Simulation summary

Q: What does r2SCAN give for an H atom (neighbours Zn at 1.64 Å (which has 3 O), In at 2.12 Å (4 O), Zn at 2.13 Å (4 O); nearest O at 2.48 and 2.61 Å) at interstitial H (charge -1; as H on metal; nearest metals Zn at 1.6 Å, In at 2.1 Å, Zn at 2.1 Å, Ga at 3.0 Å and In at 3.2 Å) in a-InGaZnO4 (low density, 4.75 g/cc) (remark: such values missed their lab check, which had only other elements; a learned potential made the glass; usually not the lowest form at this charge)?
A: The electric quadrupole coupling constant C_Q of the ²H nucleus is 0.050 MHz and the quadrupolar asymmetry parameter ηQ is 0.58.